Calculated properties

- one yttrium atom on an unsupported hexagonal BN monolayer with a 21.8° tilt boundary of five- and seven-membered rings, with N-N bonds: HSE06+rVV10 on r2SCAN+rVV10 geometries (remark: not checked against measurements; a trap on the path costs more to leave; from below, a trap on the path costs more to leave; the highest hop lies on one face, not in the crossing) through-sheet diffusion barrier from above, starting at the landing site 0.33 eV, energy barrier for penetration through the sheet from below, measured from the landing site 0.53 eV
- one sulfur atom on suspended monolayer 1H-WSe2 with a single top-side selenium vacancy: HSE06-D3(BJ) on r2SCAN+rVV10 geometries (remark: r2SCAN+rVV10 missed the one such barrier measured; bonds of the sheet break open; the atom probably desorbs more easily than it passes; partly strain, at r2SCAN+rVV10's lattice constant) barrier for passage through the layer for an atom arriving from above, measured from where it lands 7.55 eV, penetration barrier from the landing site, approaching from below 2.41 eV
- one N atom on free-standing graphene with a six-carbon vacancy (one hexagon) functionalized with 6 H atoms, one per rim carbon: RPBE-D3(0) on r2SCAN+rVV10 geometries (remark: r2SCAN+rVV10 missed the one such barrier measured; bonds of the sheet break open; partly strain, at r2SCAN+rVV10's lattice constant) energy barrier for passing through the sheet from the landing site 0.63 eV, energy at the permeation saddle point (free-atom limit taken as zero) -1.14 eV, energy of the penetration transition state referenced to ½ N2 3.89 eV, penetration TS energy referenced to an adatom on the defect-free sheet -0.48 eV
- single Cr adatom on suspended single-layer 1H-MoS2 containing one S vacancy in its upper face, at 2% biaxial tension: RPBE on r2SCAN+rVV10 geometries (remark: not checked against measurements; the top is a crossing of two electronic states; assumes that the spin changes freely) through-sheet diffusion barrier from above, starting at the landing site 3.28 eV, energy barrier for penetration through the sheet from below, measured from the landing site 2.28 eV
- single Sr atom on freestanding 1H-MoTe2 monolayer with an Te divacancy formed by removing the top and bottom Te atoms of one column: HSE06+rVV10 on r2SCAN+rVV10 geometries (remark: not checked against measurements; leaving the opening costs more) energy barrier for passing through the monolayer from the landing site 0.53 eV, barrier to cross the sheet from its most stable binding site 2.33 eV
- lone cadmium adatom on suspended monolayer 1H-MoSe2 with one Mo and three of its coordinating Se atoms missing, cut from the upper surface: HSE06+rVV10 on r2SCAN+rVV10 geometries (remark: not checked against measurements; leaving the opening costs more; this method shows no barrier at that structure) energy barrier for penetration through the sheet from below, measured from the landing site -0.03 eV
- one O atom on free-standing graphene with a six-atom hole (one ring) whose 6 rim atoms are replaced by O: rev-vdW-DF2 on r2SCAN+rVV10 geometries (remark: r2SCAN+rVV10 missed the one such barrier measured; the top is that of leaving the landing site, not of the opening itself; assumes that the spin changes freely; changing places with one of the sheet's atoms may be far easier; partly strain, at r2SCAN+rVV10's lattice constant) energy barrier for passing through the sheet from the landing site 3.37 eV
- one Y atom on free-standing monolayer 1H-MoSe2 with O in place of one Se of the upper face: RPBE on r2SCAN+rVV10 geometries (remark: not checked against measurements; from below, a trap on the path costs more to leave; assumes that the spin changes freely) through-sheet diffusion barrier from above, starting at the landing site 2.15 eV, energy barrier for penetration through the sheet from below, measured from the landing site 1.15 eV
- one Cs atom on unsupported monolayer 1H-MoS2 with a 21.8° tilt boundary of pentagon-heptagon pairs, S-S bonded: HSE06+rVV10 on r2SCAN+rVV10 geometries (remark: not checked against measurements) energy barrier for passing through the monolayer from the landing site 9.78 eV
- single Mo atom on freestanding 1T-SnS2 monolayer with one S vacancy in the top S layer: r2SCAN+rVV10 (remark: not checked against measurements; a trap on the path costs more to leave; from below, a trap on the path costs more to leave) through-sheet diffusion barrier from above, starting at the landing site 0.70 eV, energy barrier for penetration through the sheet from below, measured from the landing site 1.19 eV
- one P atom on free-standing monolayer 1H-WS2 with two S vacancies, one in each face and as close as they can be: r2SCAN+rVV10 (remark: r2SCAN+rVV10 missed the one such barrier measured; bonds of the sheet break open; only between two bound sites, not for getting free; leaving the opening costs more) energy barrier for passing through the sheet from the landing site 2.42 eV
- one Cd atom on free-standing pristine monolayer 1T-HfS2: HSE06+rVV10 on r2SCAN+rVV10 geometries (remark: not checked against measurements; may not be converged) energy barrier for passing through the monolayer from the landing site 5.03 eV
- one hafnium atom on an unsupported hexagonal BN monolayer with a 21.8° tilt boundary of five- and seven-membered rings, with N-N bonds: HSE06+rVV10 on r2SCAN+rVV10 geometries (remark: not checked against measurements; a trap on the path costs more to leave; from below, a trap on the path costs more to leave; the highest hop lies on one face, not in the crossing; assumes that the spin changes freely) through-sheet diffusion barrier from above, starting at the landing site 0.60 eV, energy barrier for penetration through the sheet from below, measured from the landing site 0.66 eV
- isolated bromine atom on freestanding graphene with a one-ring, six-atom nanopore whose 6 rim carbons are replaced by nitrogen: r2SCAN+rVV10 (remark: r2SCAN+rVV10 missed the one such barrier measured) energy barrier for passing through the sheet from the landing site 0.56 eV, energy at the permeation saddle point (free-atom limit taken as zero) 0.02 eV, energy of the penetration transition state referenced to ½ Br2 1.18 eV, penetration TS energy referenced to an adatom on the defect-free sheet 0.76 eV
- Re adatom on a free-standing 1H-MoSe2 monolayer with two neighbouring V_Se2 column vacancies, top and bottom Se missing in each: HSE06+rVV10 on r2SCAN+rVV10 geometries (remark: not checked against measurements; the saddle is unconfirmed; leaving the opening costs more) energy barrier for passing through the monolayer from the landing site 0.72 eV
- one Ta atom on free-standing monolayer h-BN with a single B vacancy, at 4% biaxial tension: r2SCAN+rVV10 (remark: not checked against measurements; assumes that the spin changes freely; leaving the opening costs more) energy barrier for passing through the monolayer from the landing site 0.24 eV
- one lead atom on an unsupported hexagonal BN monolayer with a 21.8° tilt boundary of five- and seven-membered rings, with N-N bonds: rev-vdW-DF2 on r2SCAN+rVV10 geometries (remark: not checked against measurements) through-sheet diffusion barrier from above, starting at the landing site 5.15 eV, energy barrier for penetration through the sheet from below, measured from the landing site 5.16 eV
- one Re atom on free-standing monolayer 1H-WSe2 with O in place of one Se of the upper face: HSE06+rVV10 on r2SCAN+rVV10 geometries (remark: not checked against measurements; a trap on the path costs more to leave; leaving the opening costs more; this method shows no barrier at that structure) through-sheet diffusion barrier from above, starting at the landing site -0.16 eV
- In adatom on freestanding pristine 1H-WSe2 monolayer, biaxially stretched by 4%: r2SCAN+rVV10 (remark: not checked against measurements) energy barrier for passing through the monolayer from the landing site 3.69 eV
- one scandium atom on an unsupported hexagonal BN monolayer with a 21.8° tilt boundary of five- and seven-membered rings, with N-N bonds: rev-vdW-DF2 on r2SCAN+rVV10 geometries (remark: not checked against measurements; a trap on the path costs more to leave; from below, a trap on the path costs more to leave; the highest hop lies on one face, not in the crossing) through-sheet diffusion barrier from above, starting at the landing site 0.63 eV, energy barrier for penetration through the sheet from below, measured from the landing site 0.86 eV
- Pb/1H-WS2 free-standing monolayer with two adjacent top-face S monovacancies (one Pb atom): HSE06+rVV10 on r2SCAN+rVV10 geometries (remark: not checked against measurements; assumes that the spin changes freely) through-sheet diffusion barrier from above, starting at the landing site 7.04 eV, energy barrier for penetration through the sheet from below, measured from the landing site 5.14 eV
- one Si guest atom on free-standing monolayer h-BN containing a four-atom pore (one N site and its three neighbours) whose 6 rim atoms each bear one H: rev-vdW-DF2 on r2SCAN+rVV10 geometries (remark: r2SCAN+rVV10 missed the one such barrier measured; the atom probably desorbs more easily than it passes; assumes that the spin changes freely; partly strain, at r2SCAN+rVV10's lattice constant) energy barrier for passing through the sheet from the landing site 1.07 eV
- one Re atom on free-standing monolayer InSe with one Se vacancy in the upper face: rev-vdW-DF2 on r2SCAN+rVV10 geometries (remark: not checked against measurements; a trap on the path costs more to leave; from below, a trap on the path costs more to leave; assumes that the spin changes freely; leaving the opening costs more) through-sheet diffusion barrier from above, starting at the landing site 0.60 eV, energy barrier for penetration through the sheet from below, measured from the landing site 0.84 eV
- single Br atom on free-standing 1L h-BN with a single B vacancy rimmed by 3 substitutional O atoms: HSE06-D3(BJ) on r2SCAN+rVV10 geometries (remark: r2SCAN+rVV10 missed the one such barrier measured; bonds of the sheet break open; the atom probably desorbs more easily than it passes; partly strain, at r2SCAN+rVV10's lattice constant) energy barrier for passing through the sheet from the landing site 4.84 eV
- one Cs atom on free-standing monolayer GaSe with one Se vacancy in the upper face: r2SCAN+rVV10 (remark: not checked against measurements; may not be converged) through-sheet diffusion barrier from above, starting at the landing site 5.20 eV, energy barrier for penetration through the sheet from below, measured from the landing site 5.09 eV
- one Se atom on free-standing graphene with a single C vacancy whose 3 rim atoms are replaced by N: rev-vdW-DF2 on r2SCAN+rVV10 geometries (remark: r2SCAN+rVV10 missed the one such barrier measured; bonds of the sheet break open; the atom probably desorbs more easily than it passes; partly strain, at r2SCAN+rVV10's lattice constant) energy barrier for passing through the sheet from the landing site 3.56 eV